Computed values

At the optB88-vdW level, Sc12FeAl3 (space group P4/mmm) shows a density of electronic states g(E) within roughly 0.4 eV on either side of the Fermi level of 1.365 states/eV per atom, a spin polarization P close to the Fermi level of -3.42 % and a largest local magnetic moment (spin contribution) of 2.485 Bohr magnetons.